Simulation summary

A surface O atom (bonded to 3 Al; accepting an H bond from O; 2.4 Å below the adsorbate-free surface's top heavy atom) beside reacted SiMe3Cl (split into C3H9Si (on O) and Cl (on Al)) on hydroxylated α-Al2O3(0001), with 5.1 terminal OH and 5.1 bridging OH per nm² (coverage 0.73 per nm²) was studied in r2SCAN ΔSCF on r2SCAN+rVV10 geometries (remark: its lab check passed, but had no case like this; other products may be lower), where its core-level O 1s binding energy (from the vacuum level of the adsorbate-free surface, calibrated to one measured line) equals 536.36 eV, its core-level O 1s binding-energy shift (relative to the substrate's own line) equals -0.16 eV, its initial-state part of the O 1s shift (relative to the substrate's own line) equals -0.33 eV and its final-state (screening) part of the O 1s shift (relative to the substrate's own line) equals 0.17 eV.